First-principles data

## pristine Ru(0001), intact adsorbed (benzene)(1,3-cyclohexadiene)ruthenium, coverage 0.99 × 10¹⁴ cm⁻²
r²SCAN on r²SCAN+rVV10 geometries results
remark: partly dissociated, with a bond stretched by over 18%; at best metastable, as a reacted form is lower
post-adsorption work function φ: 3.57 eV

## 3C-SiC [F-43m], Gd on Si's site
DD-RSH-CAM results
remark: this method missed its lab check on levels
zero-phonon line for electron capture in charge state 0: 1.25 eV
dFC (electron capture, initial charge state 0): 0.52 eV
average phonon energy for electron capture in charge state 0: 69 meV
lower-bound Huang-Rhys factor for capture of an electron by the defect with charge 0: 7.5
configuration-coordinate crossing-point barrier for electron capture by the 0 charge state: 0.26 eV
peak emission energy Eem for electron capture at charge 0 (if radiative): 0.73 eV